DFT results

We ran r2SCAN meta-GGA on La2MgGa3 (space group Fmmm, No. 69) and found that its net spin moment is 0.1 Bohr magnetons per atom.

When V2Ga (space group I4/mmm, No. 139) is calculated with r2SCAN meta-GGA, the net spin moment is 0.0 Bohr magnetons per atom.